First-principles data

Within HSE, cubic ordered Mg$_{0.25}$Zn$_{0.75}$Se [P-43m] is found to have a calculated bandgap energy of 2.6 eV.
CoNi [P4/nmm] was studied in r²SCAN, where its real part of the dielectric function at 633 nm equals -10 and its dielectric loss factor ε″ at 633 nm wavelength equals 20.
triclinic Cd(H$_2$PO$_3$)$_2$·H$_2$O [P-1] was studied in r²SCAN+rVV10, where its number of electrons in occupied 4d states per Cd atom equals 10, its occupied Cd 4d band center relative to the valence band maximum equals -5.35 eV, its number of electrons in occupied 1s states per H atom equals 0.6, its occupied H 1s band center relative to the valence band maximum equals -5.00 eV, its number of electrons in occupied 3p states per P atom equals 1.5 and its occupied P 3p band center relative to the valence band maximum equals -5.07 eV.
orthorhombic NbFeRuPt [Pmmm] was studied in r²SCAN, where its spectral reflectance R(λ) at 450 nm equals 64 %, its spectral reflectance R(λ) at 550 nm equals 64 %, its spectral reflectance R(λ) at 633 nm equals 62 % and its spectral reflectance R(λ) at 650 nm equals 61 %.
monoclinic La$_6$GeP$_2$S$_3$ [C2/m] was studied in r²SCAN+rVV10, where its absorption cross section per particle volume (C$_{abs}$/V) for a small sphere immersed in water, 400 to 700 nm equals 12 μm²/μm³ and its absorption cross section per particle volume (C$_{abs}$/V) for a small sphere immersed in water, 700 to 1350 nm equals 15 μm²/μm³.
Within r²SCAN, tetragonal HfPd$_2$Cu [P4/mmm] is found to have a spectral reflectance R(λ) at 450 nm of 43 %, a spectral reflectance R(λ) at 550 nm of 50 %, a spectral reflectance R(λ) at 633 nm of 47 % and a spectral reflectance R(λ) at 650 nm of 46 %.
Within r²SCAN, tetragonal MgZrHg$_2$ [P4/mmm] is found to have an absorption cross section per particle volume (C$_{abs}$/V) for a small sphere immersed in water, 400 to 700 nm of 11 μm²/μm³ and an absorption cross section per particle volume (C$_{abs}$/V) for a small sphere immersed in water, 700 to 1350 nm of 6.5 μm²/μm³.
Within r²SCAN + SOC, Fr2KSbI6 [Fm-3m] is found to have an energy separation of the spin-split valence bands of 0.00 meV, a valence-band spin-splitting strength α$_v$ of 0.00 eV Å, a magnitude of the conduction-band spin splitting of 0.00 meV and a SOC-induced spin-splitting parameter α (conduction band) of 0.00 eV Å.
Within r²SCAN, MgAl8 [I4/mmm] is found to have an average interband dielectric loss factor ε″ over the 800–2500 nm band of 60.
orthorhombic Y$_3$As$_2$P [Fddd] was studied in r²SCAN, where its enthalpy of formation equals -1.8 eV atom⁻¹.
Within r²SCAN, monoclinic La$_3$Zr$_2$TaN$_6$ [C2/m] is found to have a number of electrons in occupied 5d states per Ta atom of 2.8, a DOS-weighted average of E − E$_F$ over occupied Ta 5d states of -4.59 eV, a number of electrons in occupied 2p states per N atom of 4.0 and a DOS-weighted average of E − E$_F$ over occupied N 2p states of -4.03 eV.
rhombohedral Nb$_2$V$_3$Ge [R-3m] was studied in r²SCAN, where its resistivity–mean free path product along the worst axis equals 11.6 ×10⁻¹⁶ Ω m².